Calculated properties

surface reaction CH3CHCH2_ads → CH3CHCH_ads + H_ads on single-crystal Ru(10-15) by RPBE//rev-vdW-DF2 → activation energy (Ea) relative to the adsorbed reactant state 0.49 eV, ETS − E(gas-phase reactant) -0.45 eV
N on an interstitial site at the (011) twin boundary in C54-structured TiSi2, 1 solute atom per 1.13 nm², axes chosen with a < b < c by RPBE (remark: not checked against measurements; the fracture surfaces are metastable) → Rice-Wang change in work of separation per solute atom, solute at its most stable site on either fracture surface (negative if embrittling) -2.40 eV
substitutional P at the Mo site 1.2 Å below the Si-terminated (10-11) surface of hexagonal MoSi2, P displaced from the lattice site after relaxation by rev-vdW-DF2 (remark: this method missed its lab check on pure metals; a host atom moved far off its site) → energy change on replacing one molybdenum atom with phosphorus drawn from gaseous PH3 less 3/2 H2, the removed atom going to solid molybdenum 1.25 eV, segregation energy relative to the equivalent site 4.6 Å below the surface (negative if this site is favored) -2.60 eV
diamond cubic Si [Fd-3m], C on Si's site next to a vacancy of Si, in its lowest form at each charge by DFT-r2SCAN → relaxation volume (charge state -1, electron reservoir at the VBM) -31.4 Å3, relaxation volume ΔV_rel of the -1 charge state, Fermi energy at the conduction band edge -28.6 Å3, minimum dE_f/dε over defect orientations for biaxial tensile strain in the (001) plane, q = -1, EF at the VBM 193 meV/%, upper bound over defect orientations of the formation energy change per unit tensile biaxial strain in the (001) plane, charge -1, Fermi level at VBM 336 meV/%, lowest slope of formation energy vs. tensile strain among defect orientations, uniaxial stress along [110], charge -1, Fermi level at the valence band maximum 24 meV/%, max ∂E_form/∂ε for [110] uniaxial stress, tension positive, maximum taken over orientations, charge state q = -1, εF = VBM 291 meV/%
amorphous TiO2 surface with an OH density of 4.1 nm⁻², reaction [C2H5O]* + MoO2Cl2 → Cl* + [C2H5O]MoO2Cl at a full inhibitor layer of ethanol (bound by EtOH + OH* → C2H5O* + H2O; 4.1 per nm²), less one molecule per cell,, supercell area 1.46 nm², p_gas = 10 Pa by transition-state theory on optB88-vdW//r²SCAN+rVV10 (remark: not checked against measurements; in the adsorbed product the ligand only bridges to the surface; one patch of a glass that a learned potential made; with estimated vibrations) → kB T² d ln k_des/dT for the gaseous product at 400 °C 1.47 eV, log10 of the rate coefficient for desorption of the gaseous product in s⁻¹ at 400 °C 8.1
amorphous Si46N32C26H28 (SiCN:H, [H] = 21 at.%), reaction Si-C + NH3 → Si-NH2 + H-C of one molecule with one Si-C bond, at one 1.91 Å bond picked for a low product, with the attacked Si bonded to 2 N and 2 C, and the leaving C to 1 H and 3 Si at angles of 84°, 114° and 122° to the bond, with the molecule beside it, before it reacts by r²SCAN+rVV10 (remark: the glass is a bond-switching model) → atoms-in-molecules (AIM) charge on the Si undergoing attack 2.95 e, atoms-in-molecules (AIM) net charge of the leaving carbon -2.05 e, q_Bader(N of the molecule) -1.34 e, partial charge (Bader) on the transferred H 0.46 e
the gas-phase ion-pair formation e⁻ + SbOCl → SbCl⁺ + O⁻ + e⁻ by ωB97M-V//ωB97X-D3(BJ) (remark: not checked against measurements) → thermochemical threshold at 0 K 11.22 eV
amorphous ternary oxide containing indium and gallium in a mole ratio of 1 to 2, Ga atom (bonded to 5 O at 1.89 to 1.99 Å), quenched sample no. 1, free of defects by DFT-r2SCAN (remark: such values missed their lab check; a learned potential made the glass) → gallium-71 quadrupolar coupling C_Q 19.9 MHz, EFG tensor asymmetry 0.38
free-standing fluorite-type CeO2 (Fm-3m) nanosheet with (110) faces and 8 cation layers, H2O coverage of 4 per 42 Å² on each side by LDA on r²SCAN+rVV10 geometries (remark: the same calculation in r2SCAN+rVV10 missed its lab check) → surface energy σ (mean of both faces, relative to the crystal and free H2O at 0 K) -0.6 J m-2, adsorption energy per H2O relative to the bare film (negative if favorable) -1.235 eV
the reaction CH2CH* → C2H2* + H* on Si-terminated Mo3Si(110) by harmonic transition-state theory on optB88-vdW//rev-vdW-DF2 (remark: the same calculation in rev-vdW-DF2 missed its lab check on barriers) → log10 of the rate constant of the forward reaction in s⁻¹ at 200 °C 6.0, log10 of the rate constant of the forward reaction in s⁻¹ at 300 °C 7.2, log10 of the rate constant of the forward reaction in s⁻¹ at 400 °C 8.1, log10 of the backward rate constant in site⁻¹ s⁻¹ at 300 °C and unit coverages 10.2
amorphous InGaZnO4, O atom (neighbours Ga at 1.92 Å (which has 4 O), Ga at 2.12 Å (5 O), In at 2.16 Å (5 O), In at 2.22 Å (5 O); 3.6 Å from the defect) at interstitial H (charge -1; as H on metal; nearest metals Zn at 1.7 Å, In at 1.9 Å, Zn at 2.6 Å, Zn at 3.4 Å and Ga at 3.4 Å) by LAK ΔSCF on r²SCAN geometries (remark: not checked against measurements; a learned potential made the glass; usually not the lowest form at this charge; without the cell's charged background, about 0.2 eV higher per unit of positive charge) → XPS chemical shift ΔEb of the O 1s level relative to its mean in the defect-free film 0.75 eV
wurtzite gallium mononitride [P63mc], substitutional Cd on the Ga site, lowest formation energy configuration for each q by DFT-HSE06 (remark: not checked against measurements) → ε(0/-1) − E_VBM at ΔV/V = -1.5% (hydrostatic) 0.522 eV, ε(0/-1) − E_VBM at ΔV/V = +1.5% (hydrostatic) 0.522 eV, defect level E(0/-1) − Ev, (001) biaxial strain of -2% 0.522 eV, defect level E(0/-1) − Ev, (001) biaxial strain of +2% 0.410 eV, defect level E(0/-1) − Ev in the most stable orientation, uniaxially stressed along [100] to -1% strain 0.503 eV, defect level E(0/-1) − Ev in the most stable orientation, uniaxially stressed along [100] to +1% strain 0.516 eV
dissociative electron ionisation of isolated Rh(SiH3) (products: Rh, SiH3⁺, 2 e⁻) by CCSD(T)//ωB97X-D3(BJ) (remark: not checked against measurements; a ground state's spin is unsure; an atom's spin-orbit lowering may be too small) → thermochemical threshold at 0 K 10.94 eV
Σ41 (540)[001] symmetric tilt grain boundary in CsCl-type RuAl by DFT-r2SCAN (remark: not checked against measurements; a lower structure may exist; may depend on the cell's size) → work of separation 3.70 J m-2
first intermediate in the aqueous cleavage of the Ge-Si bond of Ge(OSiH3)2(SiH3)-SiH3 (a cluster model of SiGe under its native oxide) by OH⁻, 3 further explicit waters, etchant at 1 mol/L, associative path; at this point: adduct by ωB97M-V/SMD//B3LYP-D4 → Wiberg bond index of the Ge–Si bond to the leaving group 0.93, IAO partial charge of the central Ge 0.84 e, IAO atomic charge on the departing Si atom 0.41 e
V_O in a-In-Ga-Zn-O (In:Ga:Zn = 1:3:2), model 8 (168 atoms/cell) by HSE06 + transition-state theory with r²SCAN prefactors (remark: a learned potential made the glass; not checked against measurements) → log₁₀ D_eff (cm² s⁻¹) at 100 °C, accounting for trapping in charge state 0, with the Fermi level at the conduction-band minimum -22.3, log₁₀ D_eff (cm² s⁻¹) at 200 °C, accounting for trapping in charge state 0, with the Fermi level at the conduction-band minimum -17.8, log₁₀ D_eff (cm² s⁻¹) at 300 °C, accounting for trapping in charge state 0, with the Fermi level at the conduction-band minimum -14.9, log₁₀ D_eff (cm² s⁻¹) at 400 °C, accounting for trapping in charge state 0, with the Fermi level at the conduction-band minimum -12.9
beta-Si3N4 [P63/m], interstitial Al by DD-RSH-CAM (remark: a lower state may be missing; a charge may not be stable; the carriers may be the host's own; this method missed its lab check) → (3-/4-) thermodynamic transition level above the valence band edge 6.13 eV, (3-/4-) thermodynamic transition level below the conduction band edge 0.75 eV
gaseous SnCl4(NHMe2)⁺, doublet, in loosely held pieces, cation of: tetrachloro(dimethylamine)tin by ωB97X-D3(BJ) → zero-point energy 2.634 eV
bare molybdenum(110), MoO2Cl2 adsorbed on a full inhibitor layer of butanoic acid (bound by nPrCOOH → C4H7O* + O* + ½ H2; 3.9 per nm²), supercell area 1.54 nm², p_gas = 10 Pa by transition-state theory on rev-vdW-DF2//r²SCAN+rVV10 (remark: not checked against measurements; it binds more strongly between the inhibitors; the inhibitors move aside, over an unknown barrier; with estimated vibrations) → log10 of the equilibrium fractional coverage by the intact molecule at 400 °C, ignoring reactions -8.2
carbon [P63/mmc], graphite-type, shear plane (0001), shear direction [2-1-10], all other σij = 0 by r²SCAN+rVV10 → smallest carbon–carbon separation at maximum stress between atoms that were neighbours at zero strain 1.42 Å, d_max(C–C) at peak stress over the neighbour pairs of the undeformed lattice 1.42 Å
single gas-phase pair of neutral He and V atoms, spin treatment: unrestricted, state: lowest found by scalar-relativistic r²SCAN → net number of unpaired spins at a separation of 0.7 Å 3, net number of unpaired spins at a separation of 0.8 Å 3, net number of unpaired spins at a separation of 0.9 Å 3, net number of unpaired spins at a separation of 1 Å 3, net number of unpaired spins at a separation of 1.1 Å 5, net number of unpaired spins at a separation of 1.2 Å 5
alpha-quartz silicon(IV) oxide, vacancy-vacancy pair (V_O–V_Si), total spin moment of 0 μB in the 0 charge state and 1 μB in the -1 charge state, with a metastable structure in the -1 charge state by DFT-r2SCAN (remark: this method missed its lab check) → acceptor ionization energy (0/-) 2.60 eV, (0/-) thermodynamic transition level below the conduction band edge 4.01 eV
a free-standing (100) film of 8 cation layers cut from tetragonal (P42/nmc) ZrO2, indexed on a 3.6 × 3.6 × 5.2 Å cell, with 3 H2O taken up on each face per 37 Å² cell by r²SCAN+rVV10 (remark: not checked against measurements) → relative energy ΔE taking the bulk m-phase (P21/c) and isolated H2O at 0 K as zero 27.4 meV per cation, bulk energy of the parent phase with respect to monoclinic P21/c bulk 60.9 meV per cation
gaseous Ru(iPrCp), name: (isopropylcyclopentadienyl)ruthenium by binary-encounter-Bethe (BEB) theory on Hartree-Fock orbitals with an ωB97M-V threshold (remark: not checked against measurements; Hartree-Fock's electronic state may differ from DFT's) → total electron-impact ionization cross section Q_ion(50 eV) 24.5 Å², total electron-impact ionization cross section Q_ion(70 eV) 25.7 Å², total electron-impact ionization cross section Q_ion(100 eV) 24.9 Å², total electron-impact ionization cross section Q_ion(200 eV) 19.8 Å², total electron-impact ionization cross section Q_ion(500 eV) 11.6 Å², total electron-impact ionization cross section Q_ion(1000 eV) 7.05 Å²
amorphous Ga2O3, Ga atom (bonded to 5 O; 3.20 Å from the defect) at an O vacancy holding two H (charge 0; as two H on metals; the missing O was bonded to 3 Ga; nearest metals Ga at 1.7 Å, Ga at 1.9 Å, Ga at 2.1 Å, Ga at 2.9 Å and Ga at 3.2 Å) by DFT-r2SCAN (remark: not checked against measurements; a learned potential made the glass; with the core hole its sign may differ) → Ga 1s binding energy shift in the initial-state approximation, relative to the Ga mean in the pristine film -0.12 eV, initial-state Ga 1s core-level binding energy shift relative to the same atom in the defect-free structure 0.15 eV
a-In–Ga–Zn–O with cation ratio In:Ga:Zn = 3:1:1, In atom (bonded to 5 O at 1.99 to 2.51 Å), quenched sample no. 3, free of defects by HSE06 on r²SCAN geometries (remark: such values missed their lab check, which had only other elements; a learned potential made the glass) → ¹¹⁵In nuclear quadrupole coupling constant (C_Q) -421 MHz
AlN with dual cation substitution by Ca (8.33%) and Ti (8.33%) in the layered-hexagonal (h-BN-type) phase, layers held planar, fully relaxed, single Al40Ca4Ti4N48 SQS by DFT (LDA) (remark: not checked against measurements) → energy relative to the wurtzite phase 132.1 meV per formula unit
hydroxylated bixbyite In2O3(111), with 3.4 bridging OH per nm², after replacing 2.3 OH per nm² by F, removal of one surface atom as InF3(g), 1.78 nm² cell by HSE06//r²SCAN+rVV10 (remark: not checked against measurements; an upper bound) → ΔE_removal at the most favorable site found, with any ligands drawn from the surface 7.68 eV
gas-phase dissociative electron attachment e⁻ + MoO2MeCl → Mo(O)MeCl + O⁻ by ωB97M-V//ωB97X-D3(BJ) (remark: not checked against measurements; unsure, as CCSD(T) disagrees) → thermochemical threshold at 0 K 4.69 eV
Mo(C6H6)2 adsorbed on bare Co(0001), coverage 1.19 per nm², intact by rev-vdW-DF2 (remark: the same calculation in r2SCAN+rVV10 missed its lab check; partly dissociated, with a bond stretched by over 18%) → Ead (negative values indicate attraction to the surface) -1.55 eV
parallel-plate capacitor of wurtzite-type AlN(0001) with both Pt(111) plates grounded, 10 cation layers thick, fcc Pt strained to match the film, abrupt interfaces, single domain by PBEsol on r²SCAN+rVV10 geometries (remark: the same calculation in r2SCAN+rVV10 missed its lab check; an electrode reconstructed; includes any change in the interface's bonding) → change in electron Schottky barrier height on polarization reversal (P away from minus toward the electrode) -0.02 eV
Si–N scission of a water-solvated silicon nitride cluster (Si(NH2)3-N(SiH3)2) by HF in combination with the H3O⁺ cation, with 3 extra waters treated explicitly, 1 mol L⁻¹ preassembled etchant, via an associative path other than the lowest path identified by PBE0-D3(BJ)/SMD//B3LYP-D4 (remark: this method missed its lab check; ωB97M-V's Si-N barriers are far below those from measured etch rates) → free energy of activation ΔG_act (25 °C, max. rise from reactants or any prior minimum) 80.9 kJ/mol